{"compound": "orthorhombic Fe3Zn10", "space_group": "Fmm2, #42", "method": "r²SCAN", "shear modulus [GPa]": 52, "Young's modulus of elasticity [GPa]": 135}
{"compound": "tetragonal Mn2Pt5Zn", "space_group": "P4/mmm, #123", "method": "r²SCAN", "hyperbolic bandwidth [eV]": 0.00, "CIE 1976 a,b chroma": 1, "L* colour parameter": 82, "redness (a*)": 1, "b* (yellowness/blueness)": -1, "smallest eigenvalue of the plasma frequency tensor [eV]": 4.77}